With r2SCAN meta-GGA, we obtain for Ca2Pt4GeAs3 (No. 115) a Bader partial charge averaged over Ca sites of 1.47 e, a Bader partial charge averaged over Pt sites of -0.81 e, a Bader partial charge averaged over Ge sites of 0.38 e and a Bader partial charge averaged over As sites of -0.02 e.
With r2SCAN meta-GGA, we obtain for Cd2P3I (C2/c) a Bader partial charge averaged over Cd sites of 0.72 e, a Bader partial charge averaged over P sites of -0.30 e and a Bader partial charge averaged over I sites of -0.54 e.
With r2SCAN meta-GGA, we obtain for Na4PbCe3S8 (No. 166) a Bader partial charge averaged over Na sites of 0.87 e, a Bader partial charge averaged over Pb sites of 1.05 e, a Bader partial charge averaged over Ce sites of 1.94 e and a Bader partial charge averaged over S sites of -1.29 e.
Calculations on K3NdTb2S6 (C2/m) with r2SCAN+rVV10 yield a Bader partial charge averaged over K sites of 0.80 e, a Bader partial charge averaged over Nd sites of 1.96 e, a Bader partial charge averaged over Tb sites of 1.96 e and a Bader partial charge averaged over S sites of -1.38 e.
Calculations on In7SnBi2 (No. 2) with r2SCAN+rVV10 yield a Bader partial charge averaged over In sites of 0.06 e, a Bader partial charge averaged over Sn sites of 0.02 e and a Bader partial charge averaged over Bi sites of -0.22 e.
With r2SCAN meta-GGA, we obtain for Zn2Ga6Al3 (No. 166) a Bader partial charge averaged over Zn sites of 0.09 e, a Bader partial charge averaged over Ga sites of -0.39 e and a Bader partial charge averaged over Al sites of 0.71 e.
Calculations on 14H-SiC with r2SCAN meta-GGA yield a Bader partial charge averaged over Si sites of 2.88 e and a Bader partial charge averaged over C sites of -2.88 e.
Calculations on SrPdCuSb2 (No. 129) with r2SCAN meta-GGA yield a Bader partial charge averaged over Sr sites of 1.44 e, a Bader partial charge averaged over Pd sites of -0.75 e, a Bader partial charge averaged over Cu sites of -0.08 e and a Bader partial charge averaged over Sb sites of -0.30 e.
With r2SCAN meta-GGA, we obtain for LiBaGdS3 (No. 63) a Bader partial charge averaged over Li sites of 0.87 e, a Bader partial charge averaged over Ba sites of 1.51 e, a Bader partial charge averaged over Gd sites of 1.92 e and a Bader partial charge averaged over S sites of -1.43 e.
With r2SCAN meta-GGA, we obtain for La5AuSi2 (I4/mcm) a Bader partial charge averaged over La sites of 1.07 e, a Bader partial charge averaged over Au sites of -2.14 e and a Bader partial charge averaged over Si sites of -1.62 e.
With r2SCAN+U, we obtain for Rb4NpPu3O12 (No. 139) a Bader partial charge averaged over Rb sites of 0.84 e, a Bader partial charge averaged over Np sites of 2.83 e, a Bader partial charge averaged over Pu sites of 2.57 e and a Bader partial charge averaged over O sites of -1.16 e.
With r2SCAN+rVV10, we obtain for Ba3VBS7 (No. 62) a Bader partial charge averaged over Ba sites of 1.52 e, a Bader partial charge averaged over V sites of 1.59 e, a Bader partial charge averaged over B sites of 1.74 e and a Bader partial charge averaged over S sites of -1.13 e.
With r2SCAN meta-GGA, we obtain for ZnAlBS4 (I-4) a Bader partial charge averaged over Zn sites of 0.98 e, a Bader partial charge averaged over Al sites of 2.34 e, a Bader partial charge averaged over B sites of 1.66 e and a Bader partial charge averaged over S sites of -1.24 e.
Calculations on Y2Ni2Al (No. 65) with r2SCAN meta-GGA yield a Bader partial charge averaged over Y sites of 1.55 e, a Bader partial charge averaged over Ni sites of -1.26 e and a Bader partial charge averaged over Al sites of -0.57 e.
Calculations on AcCoTcO6 (No. 149) with r2SCAN+U yield a Bader partial charge averaged over Co sites of 1.56 e, a Bader partial charge averaged over Ac sites of 2.43 e, a Bader partial charge averaged over Tc sites of 2.52 e and a Bader partial charge averaged over O sites of -1.08 e.
Calculations on Gd2W4O15 (No. 14) with r2SCAN meta-GGA yield a Bader partial charge averaged over Gd sites of 2.31 e, a Bader partial charge averaged over W sites of 3.01 e and a Bader partial charge averaged over O sites of -1.11 e.